Calculated properties

Hf₆FeAl₂ intermetallic in No. 189; r2SCAN; worst-axis resistivity scaling figure of merit ρ_0 × λ: 39.6 ×10⁻¹⁶ Ω m²
TiCr2B4 in Immm; r2SCAN; real part ε_1 of the complex permittivity for 633 nm light: -0.54; imaginary part of the dielectric function at 633 nm: 21
Ca₅Si₂N₆ in No. 12; r2SCAN; avg. Bader charge (Ca): 1.47 e; avg. Bader charge (Si): 3.07 e; avg. Bader charge (N): -2.25 e
Nb2TeSe8 in I422; r2SCAN+rVV10; density of states at the Fermi level with spin-orbit coupling: 0.14 per eV per atom
strontium tin oxide Sr₄Sn₃O₁₀ in No. 139; r2SCAN; valence-band hole effective mass within the ab plane: 3.2 mₑ; effective mass of holes in the c direction: 1.7 mₑ
Tm6Ni2Sn in Immm; r2SCAN; PDOS(E_F) of thulium 5d orbitals per eV per atom of Tm: 0.78; PDOS(E_F) of nickel 3d orbitals per eV per atom of Ni: 0.30; PDOS(E_F) of tin 5s orbitals per eV per atom of Sn: 0.030; PDOS(E_F) of tin 5p orbitals per eV per atom of Sn: 0.19
rubidium samarium telluride RbSmTe₂ in No. 166; HSE06 (remark: 4f levels left out); computed direct gap E_g^dir: 2.77 eV; bandgap calculated with spin–orbit coupling (SOC): 1.60 eV; computed direct band gap with SOC: 2.55 eV
magnesium antimonide Mg₃Sb in No. 139; r2SCAN; number of electrons in occupied 5s states per Sb atom: 1.9; mean energy of the filled antimony 5s states measured from the Fermi level: -9.74 eV; number of electrons in occupied 5p states per Sb atom: 4.7; mean energy of the filled antimony 5p states measured from the Fermi level: -3.28 eV